HSE06 gives Hg₃W₂O₉ (P2₁/m) a cell volume per atom of 21.0 Å3/atom.
r2SCAN+rVV10 gives CaCr2F12 (R-3) a cell volume per atom of 12.9 Å3/atom.